Si(100)-(2×1), with one Cl on each dimer atom, etch step (*Si)2(*SiCl)CCl + HCl(g) → (*Si)(*SiCl)CHCl + *SiCl (HCl breaking the C-Si back bond; C in place of the reacting Si atom), 1.18 nm² cell by r2SCAN+rVV10 -> C-H distance at the transition state (a bond that the reaction forms) 1.50 Å, Si-Cl distance at the transition state (a bond that the reaction forms) 2.69 Å, scissile H–Cl bond length in the transition structure 1.58 Å, scissile C–Si bond length in the transition structure 2.51 Å, TS imaginary frequency (lower bound) 1144 cm-1